Calculated properties

Calculations on a Cl atom (bonded to Ti of the surface) of reacted SiHCl3 (split into Cl2HSi (on O and Ti) and Cl (on Ti)) on bare TiO2 anatase (101) surface (surface coverage 0.86 nm⁻²) with r²SCAN+rVV10 (remark: other products may be lower) yield a Cl–Ti bond length to the surface of 2.28 Å and a vertical offset Δz from the highest non-H atom of the pre-adsorption surface of 1.6 Å.

Calculations on a Cl atom (in Cl3Ti; bonded to Ti) of the adsorbed product of the step TiCl4 → TiCl3* + Cl* on pristine Al(111) (surface coverage 0.91 nm⁻²) with r²SCAN+rVV10 (remark: the product may have lower forms) yield a d_Cl-Ti of 2.25 Å and a vertical offset Δz from the highest non-H atom of the pre-adsorption surface of 3.0 Å.

With r²SCAN+rVV10, we obtain for a Cl atom (bonded to Ti; one of 4 alike) of intact adsorbed TiCl4 on AlN(10-10) with 1 ML of OH on Al and 1 ML of H on N (1 ML = one per top-layer atom of that element) (surface coverage 1.08 nm⁻²) (remark: the surface is metastable, as it has a lower form) a d_Cl-Ti of 2.31 Å and a vertical offset Δz from the highest non-H atom of the pre-adsorption surface of 1.3 Å.